Calculated properties

formula; symmetry; method; density [g/cm³]; energy above competing phases [meV/atom]; cohesive energy [eV/atom]
TcCCl7; C2/m; r²SCAN+rVV10; 2.80; 9; 3.32